First-principles data

antifluorite lithium selenide in Fm3̄m / LAK / lattice parameter a: 6.025 angstrom; vs observed: a = 6.01 Å (cF12)